Relaxed structures from a DFT study of interstitial C near the interface of amorphous HfO2 on amorphous In3GaZn2O8

They can include metastable forms and reference structures, such as a clean host or a free molecule. Learned potentials proposed many of the starting structures, and made any amorphous part.

A periodic cell (CGa20Hf80In60O320Zn40, charge +3, net moment 1 μB), relaxed in HSE06:
521
Lattice="11 11 0 -11 11 0 0 0 26.6804" pbc="T T T"
In -9.347 9.356 0.226
C -5.205 16.746 0.198
In 1.623 9.27 0.295
O 4.278 16.788 0.33
Zn -3.883 14.122 0.421
O 4.461 5.553 0.461
O -6.063 11.015 0.543
O 4.948 11.133 0.553
Ga 0.799 4.128 0.734
O 3.357 8.202 0.671
O -7.634 8.304 0.711
Ga 0.799 15.106 0.767
In -1.458 1.892 0.928
O -0.517 5.443 0.92
In -1.342 12.765 0.862
O -0.431 16.504 0.924
O -4.359 16.061 0.955
Zn 4.992 12.973 1.12
O 0.308 7.852 1.152
Zn -6.238 12.815 1.241
O 0.238 18.95 1.177
O -4.039 5.344 1.426
Zn -4.166 7.426 1.432
O -3.563 9.726 1.435
O 7.509 9.693 1.438
O -2.314 18.258 1.433
Zn 6.856 7.738 1.463
O -2.21 7.374 1.573
In -1.355 20.481 1.714
In -1.453 9.423 1.804
O 1.942 5.17 1.903
In 4.715 9.576 1.886
O -10.305 10.317 1.89
O 0.607 10.285 1.897
In 1.85 11.977 1.933
O -2.405 14.31 1.858
O 0.523 2.757 1.994
In -6.282 9.529 1.968
O 0.47 13.633 1.974
O 1.856 16.059 2.055
In 3.577 17.535 2.098
In 3.57 6.593 2.158
In -2.21 16.317 2.198
In -2.172 5.308 2.324
Zn -3.865 11.402 2.344
Zn 7.17 11.436 2.26
In -9.322 12.06 2.345
Ga 0.662 6.5 2.387
Ga 0.603 17.495 2.373
O -1.835 11.512 2.518
O 9.211 11.482 2.465
O 3.478 13.182 2.463
O -4.719 13.287 2.523
O 6.349 13.295 2.55
Zn 5.911 15.161 2.459
O -7.584 13.181 2.579
O 5.297 7.697 2.72
O -1.939 3.254 2.756
O -5.708 7.651 2.75
Zn -5.004 15.183 2.83
O 3.036 10.423 2.898
O -7.953 10.447 3.013
Zn 2.939 3.91 3.288
O 2.012 7.427 3.288
Zn 3.026 14.862 3.316
O 2.001 18.347 3.251
O 4.481 5.132 3.476
O -5.298 10.681 3.548
O 5.731 10.675 3.491
O 4.573 16.072 3.452
O -0.736 17.063 3.615
O -0.539 5.932 3.652
In 1.427 9.322 3.712
In 1.486 20.243 3.701
Zn 4.191 11.844 3.839
O -3.609 16.284 3.829
O -0.752 20.202 3.844
O -0.821 9.119 3.888
Zn -6.805 11.838 3.94
Zn -3.161 13.436 3.853
In -0.089 3.534 4.003
Zn 7.698 13.463 3.979
In 0.153 14.246 4.007
O -3.137 5.646 4.249
O 0.643 1.348 4.293
O 0.679 12.184 4.313
In -1.145 11.142 4.549
In 9.897 11.204 4.512
In 5.668 6.645 4.634
In -5.283 6.602 4.664
In -1.828 7.389 4.671
O 7.308 8.071 4.689
In -1.709 18.541 4.689
O 1.785 4.061 4.784
O -3.78 8.115 4.849
O -1.688 14.391 4.773
O 1.848 15.006 4.827
O -3.093 11.673 4.926
O 7.947 11.682 4.927
In -4.423 9.943 5.344
In 6.619 9.912 5.262
O 3.457 12.274 5.513
O -7.56 12.352 5.577
Ga -3.075 15.626 5.625
O -1.254 3.681 5.658
O 3.77 6.961 5.652
O -9.203 9.291 5.745
O -4.124 14.089 5.684
O 7.033 14.097 5.706
O 3.78 17.923 5.667
O 1.791 9.403 5.759
Ga -2.963 4.667 5.872
In 2.564 5.31 6.239
O -6.31 9.717 6.339
O 4.731 9.693 6.283
In 1.531 11.941 6.277
In -9.506 12.153 6.278
In 2.627 16.273 6.287
O -4.555 16.694 6.286
O -4.723 5.532 6.354
O -1.131 7.885 6.543
Ga -7.7 8.479 6.525
Ga 3.297 8.518 6.509
O -0.428 11.005 6.533
O 10.627 11.07 6.506
O -1.131 18.993 6.576
Ga 4.273 11.385 6.924
In -3.442 12.456 6.926
Zn -5.567 14.527 6.924
Zn 5.495 14.582 6.914
Zn 0.252 9.14 7.001
Ga -6.793 11.39 6.982
In 7.6 12.402 6.965
O -1.907 16.248 6.967
Zn 0.302 20.209 7.002
O 7.403 10.318 7.155
O -3.592 10.385 7.214
O 5.557 12.564 7.415
O 3.888 4.418 7.507
O -2.223 5.296 7.471
O 0.987 5.508 7.502
O -5.484 12.552 7.462
O 3.831 15.249 7.541
O 1.019 16.473 7.515
In -0.458 3.969 7.678
In -0.368 14.945 7.817
Ga -1.842 17.909 7.846
O 0.836 2.267 7.937
O 2.749 11.236 7.927
O -8.331 11.263 7.939
O 0.844 13.203 7.883
Ga -1.872 7.022 7.952
O -1.917 13.364 7.952
O -1.935 2.3 8.056
Zn -4.75 17.071 8.134
Zn -4.662 6.049 8.183
O 2.756 8.111 8.218
O 2.773 19.104 8.248
In -0.778 11.567 8.56
In 10.279 11.587 8.576
O -3.481 7.548 8.736
O -3.43 18.441 8.68
O -4.66 15.124 8.779
O 6.322 15.085 8.821
O 0.432 9.77 8.864
O 0.44 20.774 8.873
Zn 1.452 6.712 8.997
In 7.036 9.58 9.041
Zn 1.452 17.723 9.01
In -4 9.631 9.082
O -0.634 17.947 9.243
O -0.607 7.018 9.296
Zn 2.125 12.903 9.35
Zn 5.422 12.297 9.435
Zn -8.898 12.924 9.391
In 2.575 9.751 9.549
O 5.043 10.361 9.542
Zn -5.578 12.306 9.475
In 4.294 4.476 9.589
In -8.43 9.767 9.552
O -5.993 10.385 9.578
In 4.309 15.445 9.594
O -2.004 10.047 9.739
O 9.004 10.036 9.709
O -3.688 12.304 9.697
O 7.293 12.281 9.706
In -2.99 3.362 9.757
O -0.978 4.228 9.798
O -5.739 6.409 9.846
O 5.243 6.434 9.829
In -3.022 14.357 9.772
O -1.037 15.234 9.786
O 3.975 13.426 9.891
O -7.026 13.462 9.878
Ga -0.545 19.788 10.242
O 2.641 5.667 10.266
Ga -0.529 8.799 10.267
O 2.65 16.652 10.251
O -0.594 1.188 10.529
O -0.616 12.219 10.496
O 1.314 8.058 10.716
O 2.29 11.432 10.738
O 1.255 19.021 10.691
Ga -1.212 5.898 10.789
O -8.698 11.44 10.763
Ga -1.226 16.912 10.787
In -4.007 7.042 11
In 6.982 7.023 10.986
O 6.645 9.034 11.117
O 1.641 2.962 11.195
O -2.997 5.261 11.173
In 3.764 7.176 11.173
O -4.38 9.056 11.158
In 8.49 11.576 11.234
O 1.621 13.958 11.159
O -3.009 16.254 11.178
In 3.777 18.159 11.156
O -1.851 7.66 11.33
In -2.509 11.582 11.254
O -1.848 18.662 11.302
O -7.465 9.128 11.523
O 3.575 9.15 11.526
Ga 5.177 10.108 11.51
In -0.402 3.021 11.589
Ga -5.862 10.109 11.551
In -0.408 14.02 11.618
O -2.495 2.697 11.778
Zn 0.721 11.379 11.816
O -2.499 13.7 11.784
Zn -10.266 11.376 11.859
In -7.445 12.915 11.927
In 3.55 12.893 11.92
O 4.048 4.08 12.084
In 2.022 4.78 12.118
O -0.226 9.688 12.084
O 4.042 15.057 12.091
In 2.021 15.77 12.096
O -0.148 16.209 12.149
O -0.222 20.684 12.085
O -0.129 5.233 12.174
O -5.581 11.876 12.197
O 5.423 11.861 12.196
O -5.598 6.744 12.557
O 5.406 6.75 12.561
In 1.304 8.337 12.798
In 1.306 19.317 12.772
Zn -2.954 4.204 12.913
Zn -2.957 15.206 12.92
O -2.96 10.699 13.025
O 8.024 10.675 12.994
In -1.899 8.797 13.088
O 2.589 17.589 13.143
In -1.893 19.791 13.076
O -0.154 1.532 13.17
O 2.603 6.614 13.172
O -0.166 12.498 13.157
Ga 4.982 5.088 13.268
Ga 4.96 16.088 13.27
O -8.359 12.031 13.586
O 2.642 12.003 13.582
O 5.21 9.847 13.669
O -5.809 9.856 13.659
O -4.616 15.074 13.796
O 6.39 15.109 13.803
O -0.313 18.476 13.836
O -0.31 7.499 13.863
O 1.23 14.929 13.933
O 1.249 3.955 13.97
Zn -5.137 8.049 13.989
Zn 5.876 8.047 14.029
O -3.278 7.75 14.116
O -3.267 18.729 14.099
Hf -4.634 11.403 14.225
Hf 6.367 11.406 14.191
Zn -7.635 10.373 14.342
O -1.799 4.606 14.42
Hf -0.026 5.59 14.376
Zn 3.398 10.362 14.358
O -1.802 15.591 14.416
Hf -0.031 16.578 14.367
O -8.766 8.768 14.636
Hf 1.216 2.047 14.701
O 2.226 8.778 14.677
Zn -1.203 11.753 14.714
Zn 9.818 11.751 14.705
Hf 1.208 13.035 14.681
O 4.328 5.305 15.001
O 4.315 16.307 15.006
O -5.779 12.918 15.108
O 5.227 12.937 15.085
Hf 3.164 6.996 15.329
Hf 3.131 18.012 15.348
O -10.479 10.978 15.394
O 0.523 10.987 15.411
O -2.908 11.427 15.404
O 8.094 11.453 15.354
Zn -2.713 6.73 15.587
Zn -2.712 17.727 15.587
O -0.538 2.457 15.68
O -6.101 7.976 15.688
O 4.886 8.012 15.716
O -0.541 13.454 15.656
O 1.495 5.96 15.829
Hf -5.157 14.888 15.773
Hf 5.832 14.92 15.769
O 1.486 16.914 15.804
O -5.131 10.748 16.182
O 5.883 10.774 16.195
O 2.484 13.368 16.23
O -0.991 16.953 16.249
O -0.988 5.957 16.257
O -7.872 10.722 16.302
O 3.17 10.688 16.342
O -8.514 13.407 16.252
Hf -1.737 3.873 16.433
O -4.042 5.459 16.409
O -3.501 13.796 16.383
O 7.501 13.82 16.365
Hf -1.74 14.87 16.432
O -4.035 16.441 16.391
Hf 1.376 9.745 16.662
Hf -9.632 9.757 16.692
Hf 4.362 12.239 16.82
Hf -6.643 12.203 16.854
O -3.333 7.941 17.09
O 7.628 7.943 17.085
Hf -5.165 8.924 17.21
O 2.519 7.834 17.304
Hf 5.832 8.979 17.282
Hf -3.181 11.912 17.334
Hf 7.81 11.927 17.277
O 4.67 14.42 17.349
O 2.485 18.832 17.256
O -0.192 19.294 17.343
O -0.18 8.287 17.386
O -6.293 14.414 17.367
O 0.167 4.142 17.606
Hf 0.619 6.398 17.646
O 0.145 15.12 17.596
Hf 0.655 17.422 17.627
O -1.475 10.68 17.681
O 9.495 10.7 17.654
Hf 2.036 3.326 17.936
Hf 2.019 14.308 17.91
O -2.335 4.671 18.219
O -1.733 13.072 18.249
O -2.365 15.655 18.216
O -1.758 2.089 18.259
O -5.039 12.269 18.322
O 5.967 12.305 18.291
Hf -1.933 19.821 18.318
Hf -3.9 6.022 18.377
O 5.282 7.348 18.402
Hf -1.931 8.815 18.373
Hf -3.92 17.025 18.36
O -5.664 7.383 18.453
O -6.478 9.895 18.533
O -3.746 10.038 18.537
O 7.255 10.069 18.521
O 1.389 10.612 18.502
O -9.713 10.704 18.482
O 2.206 5.22 18.741
O -7.623 12.895 18.682
O 3.393 12.885 18.684
O 2.193 16.18 18.699
O 4.595 9.822 18.756
O 0.894 2.148 19.132
O 0.916 13.11 19.085
Hf 3.51 8.095 19.19
Hf -0.443 11.542 19.234
Hf -0.549 0.571 19.27
Hf -0.928 3.694 19.437
Hf -7.36 8.162 19.414
Hf -5.729 14.006 19.431
Hf 5.218 13.991 19.422
Hf -0.936 14.672 19.417
O 6.08 15.747 19.393
O -4.995 15.845 19.426
O -0.306 5.88 19.533
O -2.626 7.186 19.512
O -0.302 16.904 19.494
O -2.669 18.213 19.508
O 1.468 7.731 19.768
O 1.541 18.737 19.767
O -0.883 20.435 19.921
O -0.939 9.486 20.028
Hf -5.095 10.71 20.033
Hf 2.625 11.599 20.088
Hf -8.518 11.684 20.077
Hf 6.231 10.994 20.155
O 6.797 13.245 20.5
O -4.144 13.458 20.491
Hf 1.546 16.794 20.61
O 3.656 17.55 20.635
O -1.15 2.014 20.72
O -2.289 4.497 20.742
Hf 1.527 5.788 20.656
O 3.702 6.737 20.684
O -6.472 12.06 20.722
O -1.107 12.893 20.691
O -2.259 15.515 20.714
O 2.961 9.616 20.785
O -8.291 9.739 20.757
O 4.559 12.057 20.77
O -5.941 9.056 20.928
O 0.512 4.028 21.049
O 0.772 11.132 20.996
O -10.38 11.204 21.015
O 0.507 14.991 20.997
O 7.959 10.867 21.081
O -6.725 14.719 21.11
O 4.344 14.706 21.15
Hf -1.689 17.37 21.128
Hf -1.678 6.337 21.164
Hf 0.784 9.055 21.238
Hf 0.687 20.084 21.199
O -3.689 10.644 21.414
O 5.826 9.563 21.664
O -8.7 12.947 21.703
O 2.332 12.95 21.651
O 0.144 6.961 21.927
Hf 7.456 14.444 21.93
O 0.114 17.997 21.88
Hf 0.37 13.153 22.039
Hf -3.498 14.529 21.971
Hf 0.33 2.162 22.084
Hf 4.427 5.513 22.135
O -2.969 7.602 22.08
Hf 4.408 16.525 22.228
O -2.963 18.601 22.15
O -4.571 5.183 22.405
O 2.333 5.64 22.538
O -4.597 16.209 22.512
O 2.268 16.65 22.51
Hf -7.119 9.179 22.616
Hf 4.044 9.215 22.625
Hf -2.764 9.502 22.639
Hf 7.963 9.581 22.555
Hf -6.846 13.172 22.604
Hf 4.117 13.203 22.651
O 2.039 8.522 22.844
O -0.738 9.388 22.791
O 1.95 19.591 22.848
O -0.936 20.406 22.751
O -2.134 16.36 23.032
O -2.106 5.413 23.089
O -6.886 11.104 23.13
O 4.008 11.115 23.166
O -4.812 13.331 23.178
O 6.159 13.351 23.22
O -2.105 13.623 23.198
O -2.192 2.67 23.281
O -6.215 7.39 23.262
O 4.872 7.288 23.417
O -6.853 15.104 23.6
O 4.026 15.088 23.629
O 0.555 0.68 23.709
O 0.629 11.692 23.707
O 0.38 3.248 23.829
Hf -3.734 6.583 23.793
Hf 1.404 6.847 23.84
O 0.409 14.266 23.778
Hf -3.704 17.606 23.826
Hf 1.342 17.865 23.795
O -2.355 10.897 24.219
O 8.48 10.926 24.2
O -3.685 8.635 24.257
O 7.188 8.632 24.317
Hf -1.301 4.238 24.548
Hf -3.458 12.658 24.524
Hf -1.325 15.237 24.531
Hf -0.456 10.254 24.65
O 3.194 12.942 24.624
O -7.742 13.007 24.582
Hf -0.593 21.236 24.587
Hf 7.473 12.754 24.675
O -7.203 9.243 24.833
O 3.758 9.245 24.806
O -0.047 5.927 24.924
O -4.864 11.158 24.906
O 6.05 11.247 24.93
O -0.04 16.899 24.901
O -5.254 5.842 25.01
O 2.803 17.313 25.025
O 2.861 6.251 25.138
O 0.603 8.512 25.241
Hf 1.138 12.981 25.224
O 0.535 19.514 25.222
Hf 1.098 1.851 25.3
Hf -6.885 11.184 25.252
Hf 4.06 11.202 25.283
O -3.001 14.45 25.383
O -2.504 17.261 25.392
O -2.958 3.521 25.53
Hf 3.836 4.053 25.517
O -2.588 6.242 25.487
Hf 4.416 7.501 25.531
O -5.133 16.804 25.5
Hf -6.54 7.416 25.58
Hf 3.816 15.347 25.599
Hf -3.72 9.883 26.042
Hf 7.269 9.946 26.009
O -0.182 11.62 26.15
O -0.283 0.572 26.156
O -0.423 3.138 26.23
O -1.696 9.181 26.201
O -0.381 14.19 26.185
O -1.749 20.165 26.155
O 2.118 3.477 26.31
Zn -4.261 4.718 26.301
Hf -0.999 7.138 26.343
O -8.703 11.298 26.301
Hf -0.97 18.154 26.289
O -5.797 13.911 26.391
O 5.267 14.219 26.379
O 2.161 14.51 26.362
O 2.321 11.282 26.514
O -4.988 8.334 26.557
O 5.845 8.556 26.605
O 7.87 11.985 26.624
O -3.139 12.06 26.583
